DFT results

When TlAu₂Y in Fm3̄m is calculated with r2SCAN, the energy of formation is -0.6 eV/atom.